Task: estimate the r²SCAN result for monoclinic BiTeO4 (space group #9).
Answer: mean atomic volume 14.0 A^3/atom

Task: estimate the r²SCAN result for monoclinic LiCaYMoO6 (space group #7).
Answer: net magnetic moment μ 0.00 μB/atom

Q: What does r²SCAN+rVV10 give for the (110) facet of cubic NaNO3 (sodium nitrate) (space group #212)?
A: The VBM depth below vacuum is 6.27 eV.

Task: estimate the r²SCAN+rVV10, against HSE06's band edges result for K on Ba's site in BaHgO2 (space group P6322).
Answer: dopant acceptor level above the VBM 0.71 eV and deepest defect level measured from the nearest band edge 0.71 eV

Q: What does r²SCAN give for Zr2Cu2Zn15 (space group R-3m)?
A: The formation energy is -0.19 eV per atom.

Q: What does r²SCAN give for hexagonal Ta2W9N18 (space group #189)?
A: The formation energy is -0.65 eV per atom.

Task: estimate the GGA-PBEsol result for hexagonal AcSi2 (space group #191).
Answer: modulus of elasticity in shear 25 GPa and modulus of elasticity in tension 67 GPa

Task: estimate the the study of a defect in HSE06 (with r²SCAN+rVV10's lattice and size correction) result for Zr substituting for Al in orthorhombic MgAlSbTe (space group #31).
Answer: E_C − E_D for Zr (HSE06) 1.11 eV, defect acceptor ionization energy E_A − E_V calculated with HSE06 2.18 eV and deepest defect level from the nearest band edge (HSE06) 1.11 eV

Task: estimate the r²SCAN result for the monoclinic IrCu2Zn(10-1) surface (space group #12).
Answer: surface energy σ 1.61 J/m2

Q: What does r²SCAN+U give for the triclinic Ni7Ga2O10(011) surface (space group #1)?
A: The surface energy σ is 1.52 J/m2.

Q: What does r²SCAN+rVV10 give for monoclinic Ba2FeS4 (space group #11)?
A: The computed band-gap energy is 0.00 eV.

Task: estimate the r²SCAN+rVV10 result for the tetragonal Li2AgAsS4(001) surface (space group #82).
Answer: surface energy σ 0.52 J/m2